gaseous GeHBr3 (name: tribromogermane) was studied in ωB97M-V//ωB97X-D3(BJ) (remark: not checked against measurements), where its adiabatic IP equals 10.19 eV, its vertical EA equals 0.47 eV, its EA (adiabatic) equals 1.74 eV and its vertical detachment energy of the anion equals 3.22 eV. Within ωB97M-V//ωB97X-D3(BJ), gaseous NiCl(NH3) (name: amminechloronickel) (remark: not checked against measurements; an electronic state is unsure) is found to have an adiabatic IP of 7.89 eV. Within B2GP-PLYP-D3(BJ)//ωB97X-D3(BJ), gaseous GaMeBr2 (name: dibromo(methyl)gallium) (remark: not checked against measurements) is found to have an adiabatic IP of 9.79 eV, an EA (adiabatic) of 1.23 eV and a vertical detachment energy of the anion of 2.37 eV. gaseous Nb(SiH3)F3 (name: trifluoro(silyl)niobium) was studied in ωB97M-V//ωB97X-D3(BJ) (remark: not checked against measurements; a ground state's spin is unsure), where its adiabatic IP equals 7.88 eV. gaseous (CH3)2NCHCH2OH was studied in ωB97M-V//ωB97X-D3(BJ) (remark: not checked against measurements), where its adiabatic IP equals 5.34 eV. Within ωB97M-V//ωB97X-D3(BJ), gaseous MoO2Cl(AsH3) (name: (arsine)chlorodioxomolybdenum) (remark: not checked against measurements) is found to have an adiabatic IP of 7.68 eV. gaseous InCl2(NC4H8) (name: dichloro(pyrrolidino)indium) was studied in ωB97M-V//ωB97X-D3(BJ) (remark: not checked against measurements; the ion is at best metastable), where its adiabatic IP equals 7.72 eV. Within r2SCAN-D4//ωB97X-D3(BJ), gaseous CoMe(CO)2 (name: dicarbonyl(methyl)cobalt) (remark: not checked against measurements; a ground state's spin is unsure) is found to have an adiabatic IP of 7.71 eV.